Simulation summary

Q: What does DFT-r2SCAN give for Rb₂PdF₆ [P6₃mc, hexagonal] (evaluated at temperature T = 300 K)?
A: The phonon frequency below which 50% of the heat is carried for a grain size of 100 nm is 42 cm-1 and the phonon frequency below which 90% of the heat is carried for a grain size of 100 nm is 73 cm-1.

Q: What does r2SCAN+rVV10 give for BSe (boron monoselenide) [R3̄m, rhombohedral] (evaluated at temperature T = 300 K)?
A: The phonon frequency below which 50% of the heat is carried for a grain size of 100 nm is 139 cm-1 and the phonon frequency below which 90% of the heat is carried for a grain size of 100 nm is 212 cm-1.

Q: What does DFT-r2SCAN give for zircon thorium germanate (evaluated at temperature T = 600 K)?
A: The phonon frequency below which 50% of the heat is carried for a grain size of 100 nm is 66 cm-1 and the phonon frequency below which 90% of the heat is carried for a grain size of 100 nm is 279 cm-1.

Task: estimate the r2SCAN+rVV10 result for Ca5MgTe6 [C2/m] (at 300 K).
Answer: phonon frequency below which 50% of the heat is carried for a grain size of 100 nm 58 cm-1 and phonon frequency below which 90% of the heat is carried for a grain size of 100 nm 100 cm-1

Task: estimate the DFT-r2SCAN result for Zn₂SnGeN₄ [I4̄, tetragonal] (evaluated at temperature T = 600 K).
Answer: phonon frequency below which 50% of the heat is carried for a grain size of 100 nm 92 cm-1 and phonon frequency below which 90% of the heat is carried for a grain size of 100 nm 183 cm-1

Task: estimate the DFT-r2SCAN result for La₂Zr₂O₅Se₂ [I4/mmm, tetragonal] (evaluated at temperature T = 300 K).
Answer: phonon frequency below which 50% of the heat is carried for a grain size of 100 nm 84 cm-1 and phonon frequency below which 90% of the heat is carried for a grain size of 100 nm 294 cm-1

Task: estimate the r2SCAN+U result for BaSr₇MnTi₇O₂₄ [R3m, rhombohedral] (evaluated at temperature T = 300 K).
Answer: phonon frequency below which 50% of the heat is carried for a grain size of 100 nm 183 cm-1 and phonon frequency below which 90% of the heat is carried for a grain size of 100 nm 383 cm-1

Q: What does DFT-r2SCAN give for Na₄Cd₂Si₃O₁₀ [C2/c, monoclinic] (evaluated at temperature T = 300 K)?
A: The phonon frequency below which 50% of the heat is carried for a grain size of 100 nm is 58 cm-1 and the phonon frequency below which 90% of the heat is carried for a grain size of 100 nm is 189 cm-1.